At the rMS-RPBEl level, ZrFe2In5 (space group I4/mmm) (remark: doubtful: it includes the strain energy of another functional's geometry) shows a formation energy of 0.00 eV per atom.

At the DFT-PBEsol level, TiRuRhIn (space group F4̄3m, no. 216) shows a formation energy of -0.57 eV per atom.

According to BEEF-vdW, Sc₂Co₉Ga (space group P4/mmm, no. 123) has a formation energy of -0.08 eV per atom.

At the RPA@r2SCAN level, CoN (space group P6̄m2, no. 187) shows a formation energy of 0.68 eV per atom.

According to DFT-PBEsol, PbAl₂ZrO₆ (space group R32, no. 155) has a formation energy of -2.62 eV per atom.

At the MS-PBEl level, ordered Sr₀.₈Ba₀.₂S (space group I4/m, no. 87) (remark: doubtful: it includes the strain energy of another functional's geometry) shows a formation energy of -2.20 eV per atom.

According to PBE+U, SbNi₇O₁₂ (space group Cm, no. 8) has a formation energy of -0.98 eV per atom.

According to DFT-PBEsol, Ag₂CrGaO₄ (space group C2/m, no. 12) has a formation energy of -1.35 eV per atom.

According to PET-MAD-S 1.6 (machine-learned potential), K2TeI6 (space group I4/m) has a formation energy of -1.03 eV per atom.

At the WC level, Ti₆Ga₂P (space group P6̄2m, no. 189) (remark: doubtful: it includes the strain energy of another functional's geometry) shows a formation energy of -0.69 eV per atom.

According to PET-OMat-S (machine-learned potential), Ti₅VAlC₃ (space group R3m, no. 160) has a formation energy of -0.61 eV per atom.

At the hybrid DFT (HSE06) level, BaSrSnS4 (space group P21/m) shows a formation energy of -1.54 eV per atom.

At the DFT-PBEsol level, InAl₅P₆ (space group C222, no. 21) shows a formation energy of -0.51 eV per atom.

According to DFT-PBEsol, Ag₂GaAsSe₄ (space group I4̄, no. 82) has a formation energy of -0.15 eV per atom.

According to PET-OMat-S (machine-learned potential), Co6Ni2SiGe3 (space group P3m1) has a formation energy of -0.20 eV per atom.

At the DFT-PBEsol level, Ag₃InAl₂Se₆ (space group I4̄, no. 82) shows a formation energy of -0.50 eV per atom.

According to PET-OMat-S (machine-learned potential), Hf₂NbCo₉ (space group R3̄m, no. 166) has a formation energy of -0.20 eV per atom.

According to MS1, Pb₃Te₂Br₂ (space group C2/m, no. 12) has a formation energy of -0.60 eV per atom.

At the DFT (r2SCAN) level, La₂Ag₃AlSn₄ (space group P4̄m2, no. 115) shows a formation energy of -0.43 eV per atom.

According to r2SCAN+rVV10, Ti₃Cu (space group Pm3̄m, no. 221) has a formation energy of 0.04 eV per atom.

According to DFT (LDA), V₃Ga (space group P6₃/mmc, no. 194) has a formation energy of -0.11 eV per atom.

At the DFT-PBEsol level, Fe₃Pt₁₂Cu (space group P4/mmm, no. 123) (remark: not the ground state) shows a formation energy of -0.17 eV per atom.

According to hybrid DFT (HSE06), La₂YMn₄Sn₄ (space group Immm, no. 71) (remark: not the ground state; doubtful: it includes the strain energy of another functional's geometry) has a formation energy of -0.45 eV per atom.

According to hybrid DFT (HSE06), HgSn₂Zn₃O₆ (space group P4mm, no. 99) (remark: doubtful: it includes the strain energy of another functional's geometry) has a formation energy of -0.87 eV per atom.